Simulation summary

[LAK on r2SCAN geometries] amorphous In-Ga oxide (In:Ga = 2:1), In atom (with a share of the trapped electrons; neighbours O at 2.12, 2.21 and 2.28 Å; nearest metal In at 3.28 Å; 3.05 Å from the defect) at an O vacancy holding one H (charge -1; as H on metal; the missing O was bonded to 2 In and 1 Ga; nearest metals Ga at 1.9 Å, In at 2.2 Å, In at 2.3 Å, In at 3.0 Å and In at 3.6 Å) (remark: such values missed their lab check, which had only other elements; a learned potential made the glass; it may ionize in a larger cell; metals trap two of the electrons, and in HSE06 such forms are almost never as stable as charge +1; includes a lasting rearrangement of the glass): ¹¹⁵In nuclear quadrupole coupling constant (C_Q) = -295 MHz, electric-field-gradient (EFG) asymmetry η = 0.79
[HSE06 on r2SCAN+rVV10 geometries] a free-standing (010) film of 6 cation layers cut from polar orthorhombic (Pca21) Hf0.5Zr0.5O2, polar axis c, Hf and Zr in alternate planes, with 2 HF taken up on each face per 27 Å² cell (remark: not checked against measurements; the bare film is only metastable): total-energy change on adsorption per HF added to the pristine slab (negative if stabilizing) = -2.211 eV